Calculated properties

DFT-PBEsol predicts that CrGe2 (P6222) (remark: doubtful: the gap is so narrow that the bands may be inverted) has an electron effective mass of 0.99 m_e.
WC predicts that CdK4P2 (R-3m) (fixed K4CdAs2 cell) has an electron effective mass of 0.25 m_e.
TASK predicts that HfSeH2 (I4mm) has an electron effective mass of 0.48 m_e.
BEEF-vdW predicts that Ge2Y2S5 (P-3m1) has an electron effective mass of 0.37 m_e.
DFT-r2SCAN predicts that CsInI2 (R-3m) has an electron effective mass of 0.47 m_e.
DFT-HSE06 predicts that SnNa2MgSSe3 (Cm) has an electron effective mass of 0.28 m_e.
DFT-PBEsol gives Bi2Ga2CaO7 (R32) an electron effective mass of 0.91 m_e.
DFT-HSE06 gives Mn3BeS4 (Cm) (remark: doubtful) an electron effective mass of 1.43 m_e.
DFT-PBEsol predicts that Pt2RbCsFr2H4 (Amm2) has an electron effective mass of 0.43 m_e.
DFT (LDA) predicts that Rb5Cs3S4 (Pm) has an electron effective mass of 0.29 m_e.
MS2 gives PtBaH4 (Immm) an electron effective mass of 0.34 m_e.
DFT-r2SCAN gives HgCuAgGeS4 (I-4) (remark: doubtful: the gap is so narrow that the bands may be inverted) an electron effective mass of 0.07 m_e.